Computed values

| formula | symmetry | system | functional | calculated gap at face [eV] |
|---|---|---|---|---|
| MnAl2O4 spinel | Fd-3m | (110) surface, ending in half a plane of Al over O | r2SCAN+U | 2.53 |
| Ba2InSn | #11 | (100) surface, outermost layer In, subsurface Ba | DFT (r2SCAN) | 0.00 |
| GeSi3 | P-4m2 | (100) surface, ending in half a plane of Si over GeSi | DFT (r2SCAN) | 0.00 |
| Rb2NaCoF6 | Immm | (011) surface, ending in half a plane of Na over Rb | r2SCAN+U | 2.26 |